{"formula": "MgHg2ZnTe4", "sg": "R3m", "case": "(11-20) surface, 6.8 Å film", "xc": "DFT-HSE06", "computed direct gap E_g,dir [eV]": 1.978}
{"formula": "BaSrRhGe(11-20) surface", "sg": "R3m", "case": "slab thickness = 6.5 Å", "xc": "r2SCAN+SOC", "surface energy σ [J/m^2]": 0.61}
{"formula": "Sr2CoO2Cl2", "sg": "I4/mmm", "case": "Fe_Co defect, substitution level 1/5", "xc": "DFT-r2SCAN", "unit-cell edge length a [Å]": 4.040, "c-axis lattice parameter [Å]": 15.25, "mean distance between the dopant and its 4 nearest neighbours [Å]": 1.995, "ΔV_atom/V_atom [%]": 0.166}
{"formula": "Rb4IrO4", "sg": "I4/m", "xc": "DFT (LDA)", "remark": "not the ground state", "largest atomic spin magnetic moment [μB]": 1.543}
{"formula": "Ba2In3Bi2", "case": "(100)-oriented film, ~12 Å thick, indexed on the ordered crystal's axes", "xc": "DFT-r2SCAN", "workfunction [eV]": 3.27}
{"formula": "Au3Ag3Ga(10-10) surface", "sg": "P63/m", "case": "slab thickness = 13.1 Å", "xc": "DFT-HSE06", "remark": "doubtful: it includes the strain energy of another functional's geometry", "surface energy σ [J/m^2]": 0.84}
{"formula": "FeAl5", "sg": "I4/mcm", "case": "neutral Fe vacancy, 24-atom cell, Al-rich", "xc": "PET-OMat-S (machine-learned potential)", "E_form [eV]": 0.80}
{"formula": "ramsdellite-type TiO2", "case": "Rh_Ti defect, substitution level 1/8", "xc": "DFT-PBEsol", "total spin moment m_s of the cell [μB]": 1, "largest atomic spin magnetic moment [μB]": 0.500}
{"formula": "La3FeAl3Si2", "sg": "P31m", "case": "As substituting for Si, 1 in 6", "xc": "HISS", "electronic density of states near the Fermi level (within about 0.4 eV) [states/eV per atom]": 0.255}
{"formula": "FePd2O6", "case": "Co_Pd defect in a sheet, substitution level 1/8", "xc": "r2SCAN+rVV10", "remark": "doubtful: the cells may be in different spin or electronic states, so their differences needn't come from the stated change", "electronic density of states near the Fermi level (within about 0.4 eV) [states/eV per atom]": 0.221, "degree of spin polarisation around E_F [%]": -91.42, "total spin moment m_s of the cell [μB]": 9, "largest atomic spin magnetic moment [μB]": 2.225}
{"formula": "NiAs-type TiS", "case": "Ag_Ti defect, substitution level 1/18", "xc": "TM", "electronic density of states near the Fermi level (within about 0.4 eV) [states/eV per atom]": 0.660}
{"formula": "In2HfO5", "case": "(001)-oriented film, thickness ≈ 11 Å, indices referred to the ordered cell, Sc substituted for the outermost In", "xc": "TASK", "electron affinity [eV]": 0.73}
{"formula": "TiSn2S2Se4", "sg": "P-3m1", "case": "I_Se defect (next to 3 Ti), substitution level 1/16", "xc": "DFT (LDA)", "remark": "doubtful: it includes the strain energy of another functional's geometry", "substitution energy E_sub [eV]": -0.52}
{"formula": "AgBSe2", "case": "(110) film, about 8 Å thick (on the ordered crystal's own axes), with S for the outermost Se", "xc": "DFT-PBEsol", "electron affinity [eV]": 3.81}
{"formula": "PbSO3", "sg": "P21/m", "case": "(010) surface, 8.0 Å film", "xc": "HSE06@PBE", "computed band gap [eV]": 3.63}
{"formula": "Sr3InO", "sg": "Pm-3m", "case": "Cd_In defect, substitution level 1/8", "xc": "BEEF-vdW", "electronic density of states near the Fermi level (within about 0.4 eV) [states/eV per atom]": 0.645}
{"formula": "NaCuTiF6", "sg": "P312", "xc": "MS1", "m_e* [m0]": 5.57}
{"formula": "LaIrSbO6", "sg": "P312", "case": "O_i^0 defect, 27 atoms/cell", "xc": "DFT-HSE06", "electronic density of states near the Fermi level (within about 0.4 eV) [states/eV per atom]": 0.001, "total spin moment m_s of the cell [μB]": 3, "largest atomic spin magnetic moment [μB]": 0.566}
{"formula": "AgPbI3", "sg": "Cmc21", "case": "sheet, 1 layer", "xc": "HSE12s", "computed direct gap E_g,dir [eV]": 3.344}
{"formula": "K5AuCl4(0 1 0) surface", "sg": "C2/m", "case": "slab thickness = 8.9 Å", "xc": "DFT-r2SCAN", "VBM depth below vacuum [eV]": 5.01}
{"formula": "Ti6Al2C", "case": "(111)-oriented film, thickness ≈ 14 Å, indices referred to the ordered cell, Cd substituted for the outermost Al", "xc": "DFT-r2SCAN", "electronic density of states near the Fermi level (within about 0.2 eV) [states/eV per atom]": 0.826, "degree of spin polarisation around E_F [%]": -11.78, "largest atomic spin magnetic moment [μB]": 0.478}
{"formula": "Zn4Cd3InGa4", "sg": "I4mm", "xc": "DFT-HSE06", "remark": "doubtful: it includes the strain energy of another functional's geometry", "excess enthalpy over a mechanical mixture of P4/nmm ZnInGa and P4/nmm ZnCdGa [meV per atom]": 0.681}
{"formula": "Ti3Se4", "sg": "P63/m", "case": "Mo_Ti defect, substitution level 1/12", "xc": "r2SCAN+SOC", "remark": "doubtful: it includes the strain energy of another functional's geometry", "substitution energy E_sub [eV]": 2.09}
{"formula": "Au3Cu2Ge(1 1 0) surface", "sg": "P4/mmm", "case": "slab thickness = 4.4 Å", "xc": "DFT-r2SCAN", "workfunction [eV]": 4.71}